Formula  Space group  System  Method  Remark  Result
In2Ga2TeS5  Cm  -  r²SCAN+rVV10  -  formation energy -0.8 eV per atom
TiFeCoSi (titanium iron cobalt silicide)  F-43m, no. 216  -  r2SCAN  -  lowest optical phonon at the zone centre (negative if imaginary) 256.1 cm⁻¹
Hg3Cd3SeTe5  P3m1, no. 156  -  HSE06  -  calculated band gap 0.2 eV
BaCoPtP2  I-4m2  on the lattice of BaCoNiP2  PBEsol+DMFT  -  largest lasting moment of a d shell in the paramagnet 0.472 μB; largest instantaneous moment of a d shell 1.449 μB; mass enhancement of the quasiparticles 1.500
BaCO3 (barium carbonate)  R32, no. 155  -  DD-PBE0  -  calculated smallest direct gap 7.930 eV
Ca2Mg2SeS3  Amm2, no. 38  -  LDA  doubtful  electron effective mass 0.55 electron masses
chalcopyrite AgInSe2  I-42d  +1.5% biaxial strain in the (110) plane  HSE06  -  strain normal to the (110) plane -1.418 %
GeTe  Cmc21  on the lattice of SiTe  SG4  -  density of states within about 0.2 eV of the Fermi level 0.215 states/eV per atom; mean Fermi velocity 3.256 10⁵ m/s
MgTe (magnesium telluride)  R-3m, no. 166  biaxial ε∥ = +0.5%, (0001) plane  rev-vdW-DF2  without LO-TO splitting  highest zone-center phonon 246 cm⁻¹
L12 TiPd3  Pm-3m, no. 221  -1.5% [111] uniaxial strain  PBEsol  without LO-TO splitting  highest zone-center phonon 229 cm⁻¹
VSi4C5  P3m1, no. 156  -  vdW-DF-cx  -  density of states within about 0.2 eV of the Fermi level 0.250 states/eV per atom; spin polarisation near the Fermi level -16.64 %; largest spin moment on one atom 0.486 μB
NaBrF2  P63/mmc, no. 194  -  evGW0@PBEsol  -  calculated smallest direct gap 5.620 eV
TiPdGe (titanium palladium germanide)  F-43m, no. 216  biaxially strained by +1.5% in the (110) plane, cell otherwise fixed  r2SCAN  -  lowest optical phonon at the zone centre (negative if imaginary) 191.6 cm⁻¹
ZrCu2Ni2Ga  Imm2  +1% biaxial strain in the (001) plane, other dimensions held  HSE12  -  calculated band gap 0.0 eV
MgTl2Se4 (magnesium thallium selenide)  P-42m, no. 111  -  r²SCAN-L  -  formation energy -0.5 eV per atom
MoMnIrNi intermetallic  Pmmm, no. 47  -  MACE-MPA-0 (machine-learned potential)  -  lowest optical phonon at the zone centre (negative if imaginary) 125.8 cm⁻¹